Simulation summary

compound & symmetry & method & p-type doping limit above the valence-band top [eV] & n-type doping limit below the conduction-band bottom [eV] \\
\hline
CaSnN2 & Pna21 & the study of doping limits (r²SCAN+rVV10, against HSE06's band edges) & 1.18 & -0.59 \\